Simulation summary

Q: What does PBEsol Born-Oppenheimer dynamics give for the Tl recoil in GaAs under +1% strain?
A: The displacement threshold is 7.67 eV.